Simulation summary

When amorphous La34Si34Al16P16 oxide is calculated with r2SCAN with HSE06's shift (remark: a learned potential made the glass), the RI at 633 nm is 1.722.
When amorphous Al56Zr17La16Ti11 oxide is calculated with r2SCAN meta-GGA (remark: a learned potential made the glass), the static dielectric constant is 15.4.